First-principles data

hydrogen-containing Σ = 13 (431)[-111] symmetrical tilt boundary in body-centred cubic Mo, interstitial occupancy, solute areal density of 0.99×10¹⁴ cm⁻²
functional: LAK + Landauer transport
remark: the same calculation in r2SCAN missed its lab check on pure metals' clean boundaries; may not be converged
solute contribution to the specific grain boundary resistance: -0.021 fΩ m²
area-specific resistance: 0.841 fΩ m²
R̄: 49.0 %
Landauer G/A: 0.5818 ×10¹⁵ S/m²